First-principles data

PET-MAD-S 1.6 (machine-learned potential) predicts that Pb₃SSe₂ (space group #164) has a volume of 28.6 Å³/atom.